Calculated properties

* HoCrO3 (Pnma): r²SCAN energy gain ΔE of the lowest spin order identified, collinear or noncollinear, vs. the candidate's own order 0.0 meV per magnetic atom, energy gain of noncollinear order at fixed geometry 0.0 meV per magnetic atom, noncollinear (NCL) energy gain ΔE vs. the lowest collinear (CL) state 0.0 meV per magnetic atom, stabilisation energy of non-coplanar magnetic order with respect to the lowest-energy planar or collinear order 0.0 meV per magnetic atom, energy of the FM state above the lowest magnetic order (collinear or noncollinear) 32.2 meV per magnetic atom
* hedenbergite (CaFeSi2O6): r2SCAN+U energy gain ΔE of the lowest spin order identified, collinear or noncollinear, vs. the candidate's own order 0.0 meV per magnetic atom, energy gain of noncollinear order at fixed geometry 0.0 meV per magnetic atom, noncollinear (NCL) energy gain ΔE vs. the lowest collinear (CL) state 0.0 meV per magnetic atom, stabilisation energy of non-coplanar magnetic order with respect to the lowest-energy planar or collinear order 0.0 meV per magnetic atom, energy of the FM state above the lowest magnetic order (collinear or noncollinear) 2 meV per magnetic atom, magnetization allowing for noncollinear spins 0.00 T
* TlCrO3 (Pnma): r²SCAN energy gain ΔE of the lowest spin order identified, collinear or noncollinear, vs. the candidate's own order 0.0 meV per magnetic atom, energy gain of noncollinear order at fixed geometry 0.0 meV per magnetic atom, noncollinear (NCL) energy gain ΔE vs. the lowest collinear (CL) state 0.0 meV per magnetic atom, stabilisation energy of non-coplanar magnetic order with respect to the lowest-energy planar or collinear order 0.0 meV per magnetic atom, energy of the FM state above the lowest magnetic order (collinear or noncollinear) 29.7 meV per magnetic atom, magnetization allowing for noncollinear spins 0.00 T
* orthorhombic perovskite LaCrO3: r²SCAN energy gain ΔE of the lowest spin order identified, collinear or noncollinear, vs. the candidate's own order 0.0 meV per magnetic atom, energy gain of noncollinear order at fixed geometry 0.0 meV per magnetic atom, noncollinear (NCL) energy gain ΔE vs. the lowest collinear (CL) state 0.0 meV per magnetic atom, stabilisation energy of non-coplanar magnetic order with respect to the lowest-energy planar or collinear order 0.0 meV per magnetic atom, energy of the FM state above the lowest magnetic order (collinear or noncollinear) 79.5 meV per magnetic atom, magnetization allowing for noncollinear spins 0.00 T
* Fe3O4 (Cmcm): r2SCAN+U energy gain ΔE of the lowest spin order identified, collinear or noncollinear, vs. the candidate's own order 0.6 meV per magnetic atom, energy gain of noncollinear order at fixed geometry 0.6 meV per magnetic atom, spin-spin angle θij of the nearest noncollinear pair 32 °, noncollinear (NCL) energy gain ΔE vs. the lowest collinear (CL) state 0.6 meV per magnetic atom, stabilisation energy of non-coplanar magnetic order with respect to the lowest-energy planar or collinear order 0.0 meV per magnetic atom, energy of the FM state above the lowest magnetic order (collinear or noncollinear) 107 meV per magnetic atom
* Fe3O2(O2)3 (R-3m): r2SCAN+U energy gain ΔE of the lowest spin order identified, collinear or noncollinear, vs. the candidate's own order 5.6 meV per magnetic atom, energy gain of noncollinear order at fixed geometry 12.5 meV per magnetic atom, spin-spin angle θij of the nearest noncollinear pair 119 °, noncollinear (NCL) energy gain ΔE vs. the lowest collinear (CL) state 5.6 meV per magnetic atom, stabilisation energy of non-coplanar magnetic order with respect to the lowest-energy planar or collinear order 0.0 meV per magnetic atom, energy of the FM state above the lowest magnetic order (collinear or noncollinear) 174 meV per magnetic atom
* Bi2FeO6 (No. 150): r2SCAN+U energy gain ΔE of the lowest spin order identified, collinear or noncollinear, vs. the candidate's own order 0.0 meV per magnetic atom, energy gain of noncollinear order at fixed geometry 0.0 meV per magnetic atom, noncollinear (NCL) energy gain ΔE vs. the lowest collinear (CL) state 0.0 meV per magnetic atom, stabilisation energy of non-coplanar magnetic order with respect to the lowest-energy planar or collinear order 0.0 meV per magnetic atom, energy of the FM state above the lowest magnetic order (collinear or noncollinear) 0.0 meV per magnetic atom, magnetization allowing for noncollinear spins 0.45 T
* perovskite CaMoO3: r2SCAN+U energy gain ΔE of the lowest spin order identified, collinear or noncollinear, vs. the candidate's own order 0.0 meV per magnetic atom, energy gain of noncollinear order at fixed geometry 0.0 meV per magnetic atom, noncollinear (NCL) energy gain ΔE vs. the lowest collinear (CL) state 0.0 meV per magnetic atom, stabilisation energy of non-coplanar magnetic order with respect to the lowest-energy planar or collinear order 0.0 meV per magnetic atom, energy of the FM state above the lowest magnetic order (collinear or noncollinear) 62.4 meV per magnetic atom, magnetization allowing for noncollinear spins 0.00 T